Calculated properties

Within DFT-PBEsol, CaGa2 [P63/mmc] is found to have a volume per atom of 20.4 A^3/atom.
ordered Ta$_{0.5}$Nb$_{0.5}$C [P2/m, no. 10] was studied in PET-OMAD-S (machine-learned potential), where its volume per atom equals 11.0 A^3/atom.